Compound; Symmetry; Functional; Remark; Excess enthalpy over a mechanical mixture of R3m HgCd3Te4 and R3m HgMg3Te4 [meV/atom]
Hg2Mg5CdTe8; Pm, monoclinic; HSEsol; doubtful: it includes the strain energy of another functional's geometry; 0.315